DFT results

Task: estimate the r²SCAN result for Zr3Co4Ge4 (space group Immm).
Answer: lattice parameter a 3.827 angstrom, length of lattice vector b 6.584 angstrom, unit-cell edge length c 12.89 angstrom, D_calc 8.178 g cm⁻³ and average distance from each atom to its closest neighbor 2.482 angstrom

Task: estimate the SevenNet-l3i5 (machine-learned potential) result for Au2SnSb (space group P4/mmm).
Answer: polycrystalline shear modulus in the Voigt-Reuss-Hill approximation 12.12 GPa, Hill-averaged Young's modulus 34.49 GPa, elastic stiffness constant C11 89.99 GPa, elastic stiffness constant C12 76.05 GPa, elastic stiffness constant C13 57.71 GPa and elastic stiffness constant C33 110.0 GPa

Task: estimate the PET-OMat-S (machine-learned potential) result for Ba3Sc2Cr2As2O5 (space group I4/mmm) (remark: without LO-TO splitting).
Answer: highest Γ-point phonon frequency 681 1/cm

Task: estimate the r²SCAN result for MgLi2SiS4 (space group Ama2) (remark: doubtful: the gap is so narrow that the bands may be inverted).
Answer: harmonic average of the effective mass of holes over crystal directions 1.011 m_0

Task: estimate the r²SCAN result for Ta3Nb (space group Cmcm).
Answer: E_form 0.00 eV atom⁻¹

Task: estimate the r2SCAN+D3(BJ) result for AlSeF (space group C2/m).
Answer: volume 19.0 Å^3/atom

Q: What does GGA-PBEsol give for ZrIrAs (space group P4/nmm)?
A: The DOS within ~0.4 eV of E_F is 0.628 states/eV per atom and the energy relative to the F-43m ordering is 426.9 meV per atom.

Task: estimate the LDA result for TiCoSi (space group Pnma).
Answer: DOS within ~0.4 eV of E_F 0.766 states/eV per atom